Be₃Co [P4/mmm], (101) surface plane by DFT-r2SCAN -> surface formation energy 2.60 J m⁻²